According to HSE06 hybrid DFT, the complex formed by a C self-interstitial and a substitutional Al atom in cubic diamond (carbon) (charge 0, spin 1/2, about C1 symmetry, nucleus: C with 4 C at 1.42 to 1.57 Å and 1 Al at 2.24 Å, 2.2 Å from the atom with the most spin) has an isotropic HFCC for ¹³C of 56.7 MHz, a dipolar ¹³C hyperfine coupling constant T (A∥ = a_iso + 2T) of 4.69 MHz, an integrated spin magnetization in the atom's Voronoi volume of 0.034 electrons, a s-orbital spin population in the atom's PAW sphere of 0.008 electrons and a p contribution to the site's PAW-sphere spin magnetisation of 0.020 electrons.